RbC₁₀ in No. 204 by r2SCAN shifted to the HSE06 gap -> direct absorption coefficient at 589 nm 22 per μm, ideal solar conversion efficiency of a 0.5 micron thick PV cell without phonon-assisted absorption 20.6 %
Rb₂NpNbO₆ in No. 225 by r2SCAN shifted to the HSE06 gap -> direct absorption coefficient at 589 nm 0.00 per μm, ideal solar conversion efficiency of a 0.5 micron thick PV cell without phonon-assisted absorption 4.5 %
Ca₄P₂Se in No. 227 by r2SCAN+rVV10 shifted to the HSE06 gap -> direct absorption coefficient at 589 nm 0.039 per μm, ideal solar conversion efficiency of a 0.5 micron thick PV cell without phonon-assisted absorption 5.4 %
NaEuAlH₆ in No. 216 by r2SCAN shifted to the HSE06 gap -> direct absorption coefficient at 589 nm 0.035 per μm, ideal solar conversion efficiency of a 0.5 micron thick PV cell without phonon-assisted absorption 14.2 %
Sr₄GeP₄ in No. 218 by r2SCAN+rVV10 shifted to the HSE06 gap -> direct absorption coefficient at 589 nm 2.8 per μm, ideal solar conversion efficiency of a 0.5 micron thick PV cell without phonon-assisted absorption 20.8 %
NaCaHgBi in No. 216 by r2SCAN+rVV10 shifted to the HSE06 gap -> direct absorption coefficient at 589 nm 98 per μm, ideal solar conversion efficiency of a 0.5 micron thick PV cell without phonon-assisted absorption 5.3 %
Fr₂PdBr₆ in No. 225 by r2SCAN+rVV10 shifted to the HSE06 gap -> direct absorption coefficient at 589 nm 0.71 per μm, ideal solar conversion efficiency of a 0.5 micron thick PV cell without phonon-assisted absorption 14.8 %
cubic perovskite ThTaN₃ by r2SCAN shifted to the HSE06 gap -> direct absorption coefficient at 589 nm 19 per μm, ideal solar conversion efficiency of a 0.5 micron thick PV cell without phonon-assisted absorption 29.0 %
K₈TiP₄ in No. 227 by r2SCAN+rVV10 shifted to the HSE06 gap -> direct absorption coefficient at 589 nm 12 per μm, ideal solar conversion efficiency of a 0.5 micron thick PV cell without phonon-assisted absorption 21.7 %
Ba₄Pu₃MoO₁₂ in No. 229 by r2SCAN shifted to the HSE06 gap -> direct absorption coefficient at 589 nm 17 per μm, ideal solar conversion efficiency of a 0.5 micron thick PV cell without phonon-assisted absorption 24.6 %
Cs₂PoBr₆ in No. 225 by r2SCAN shifted to the HSE06 gap with spin–orbit coupling -> direct absorption coefficient at 589 nm 0.00 per μm, ideal solar conversion efficiency of a 0.5 micron thick PV cell without phonon-assisted absorption 10.5 %
Cs₂AsBrCl₆ in No. 225 by r2SCAN+rVV10 shifted to the HSE06 gap -> direct absorption coefficient at 589 nm 56 per μm, ideal solar conversion efficiency of a 0.5 micron thick PV cell without phonon-assisted absorption 12.0 %